DFT results

DFT-PBEsol predicts that SrPbAsI in Pmm2, No. 25 (P = 0.5 GPa) has a longest distance from I to its first shell of neighbours of 3.162 Å and a change in volume of -2.555 %.
DFT-r2SCAN gives AuTe2I in Pmma (+2.4% biaxial strain in the (001) plane) a longest distance from I to its first shell of neighbours of 4.192 Å and a strain normal to the (001) plane of -2.167 %.